First-principles data

## Sr2Pt2GaAl (C2/c), neutral Ga vacancy, 24-atom cell
PBEsol results
average outward relaxation of the first-neighbor shell around the defect: 0.096 Å
largest atomic shift in the host crystal: 0.197 Å

## manganese cobalt silicide (MnCoSi₂) (P4/mmm), neutral point defect Co_{Mn}, 32-atom cell
r2SCAN results
average outward relaxation of the first-neighbor shell around the defect: 0.021 Å
largest atomic shift in the host crystal: 0.044 Å

## Au6AgIn2Sb (Cm), neutral Au vacancy (next to 1 Ag, 5 Au, 3 In and 1 Sb), 30-atom cell
r2SCAN results
average outward relaxation of the first-neighbor shell around the defect: -0.166 Å
largest atomic shift in the host crystal: 0.508 Å

## MoSi₃C₄ (Pmm2), neutral point defect V_{Si} (site 2 of 2), 32-atom cell
r2SCAN results
average outward relaxation of the first-neighbor shell around the defect: 0.210 Å
largest atomic shift in the host crystal: 0.284 Å